First-principles data

compound	symmetry	case	method	density of states within about 0.4 eV of the Fermi energy [states/eV per atom]
Ti₆TeS	Amm2	1:1 superlattice	PBEsol	0.914